Computed values

crystal & symmetry & case & method & result \\
\hline
Mg3Si2 & P43212 & (100)-oriented surface, slab thickness = 7.8 Å & DFT-PBEsol & computed band gap E_g 0.00 eV \\
Pd2Zn3Al2 & C2/m & (100) surface, 8.7 Å film & vdW-DF-cx & computed band gap E_g 0.00 eV \\
MgPt2In & I4/mmm & (100)-oriented surface, slab thickness = 4.2 Å & HISS & workfunction 4.03 eV \\
W2RuSe4 & P-1 & (001)-oriented surface, slab thickness = 13.4 Å & DFT (r2SCAN) & specific surface energy 0.26 J m⁻² \\
TlI3 (thallium triiodide) & Pnma & (001)-oriented surface, slab thickness = 9.6 Å & hybrid DFT (HSE06) & computed band gap E_g 2.74 eV \\
SnSTe & C2 & neutral hydrogen interstitial defect, 24-atom cell, chemical potentials of the pure elements & DFT (r2SCAN) & formation energy 0.07 eV \\
Pt2Si (diplatinum silicide) & I4/mmm & zinc-on-platinum substitution, doped with 3.12% zinc & r²SCAN-L & electronic density of states near the Fermi level (within about 0.4 eV) 0.308 states/eV per atom \\
ordered AlP0.4As0.6 & C2 & (100)-oriented surface, slab thickness = 4.4 Å & r²SCAN+D4 & E_vac − E_VBM 4.96 eV \\
ZrPd7As2 & I4/mmm & - & PET-OMat-S (machine-learned potential) & single-crystal elastic constant C44 54.10 GPa; ν_VRH 0.374; polycrystalline longitudinal sound velocity 4.416 km/s; transverse elastic wave velocity in the polycrystal 1.980 km/s; elastic Debye temperature θ_D 259.1 K \\
HgSnBi2 & - & film with its surfaces parallel to the (11-20) planes, approximately 9 Å thick, {110} in cubic notation & AM05 & workfunction 4.01 eV \\
Zn3SSe2 & Cm & neutral S-on-Se antisite (site 3 of 4), 36-atom cell & N12 & computed maximum gap around the Fermi energy 1.577 eV; computed E_LUMO − E_HOMO 1.577 eV \\
Y4Ga2O & I4/mmm & - & DFT-PBEsol & single-crystal elastic constant C33 125.7 GPa; single-crystal elastic constant C44 32.94 GPa; ν_VRH 0.255; polycrystalline longitudinal sound velocity 5.074 km/s; transverse elastic wave velocity in the polycrystal 2.911 km/s; elastic Debye temperature θ_D 341.9 K \\